We ran HISS on the (100) surface of LaRuFeP2 (space group I-4m2) (5.9 Å film) and found that its E_vac − EF is 4.29 eV.
When the (100) surface of RhPd3 (space group I4/mmm) (7.7 Å film) is calculated with HSE12s (remark: doubtful), the E_vac − EF is 4.97 eV.
When the HfCoGe (100) surface (space group Pnma, orthorhombic) (9.6 Å slab) is calculated with r²SCAN, the E_vac − EF is 4.80 eV.
We ran r²SCAN on the Ge2Si2C (100) surface (space group Imm2, orthorhombic) (7.1 Å slab) (remark: doubtful: the cells may differ in a second way, such as a distortion that only some of them made, so their differences needn't come from the stated change) and found that its E_vac − EF is 4.46 eV.
When the (001) surface of YCo4Sn6 (space group I-42m) (4.6 Å film) is calculated with r²SCAN+rVV10, the E_vac − EF is 4.69 eV.
We ran GGA-PBEsol on the (11-20) surface of FePt3Ni3 (space group R3m) (4.0 Å film) and found that its E_vac − EF is 4.97 eV.
We ran HSE03 on the Y4Au5In (110) surface (space group P4/mmm, tetragonal) (5.0 Å slab) and found that its E_vac − EF is 3.41 eV.
When the Ni3Sn4 (0001) surface (space group R-3m, rhombohedral) (8.7 Å slab) is calculated with GGA-PBEsol, the E_vac − EF is 3.92 eV.
We ran r²SCAN on the Co4Pt3Pd2Ni (110) surface (space group P4/mmm, tetragonal) (5.6 Å slab) and found that its E_vac − EF is 4.95 eV.
We ran r²SCAN on the CoPt4 (10-11) surface (space group R-3m, rhombohedral) (9.4 Å slab) (remark: doubtful) and found that its E_vac − EF is 5.36 eV.
We ran r²SCAN on the CoAg2Al2 (11-20) surface (space group R3m, rhombohedral) (7.0 Å slab) and found that its E_vac − EF is 4.34 eV.
When the Co3PdNi2 (101) surface (space group P4/mmm, tetragonal) (4.9 Å slab) is calculated with vdW-DF2, the E_vac − EF is 4.85 eV.
We ran v2-sregTM on the (001) surface of AuCu2 (space group I41/amd) (11.5 Å film) and found that its E_vac − EF is 4.85 eV.
When the W3Mo3Al2 (10-10) surface (space group R32, rhombohedral) (8.1 Å slab) is calculated with DFT-LDA, the E_vac − EF is 4.24 eV.
When the VPdS2 (11-20) surface (space group P-6m2, hexagonal) (7.7 Å slab) is calculated with r²SCAN, the E_vac − EF is 4.68 eV.
We ran HSE on the Mg5Pt3 (101) surface (space group I4/mcm, tetragonal) (11.7 Å slab) and found that its E_vac − EF is 3.65 eV.